DFT results

CoNb4Si in P4/mcc, no. 124
functional: DFT (PBEsol)
enthalpy of formation: -0.39 eV/atom

Co5FeMn6 in Immm, no. 71
functional: DFT (r2SCAN)
enthalpy of formation: -0.09 eV/atom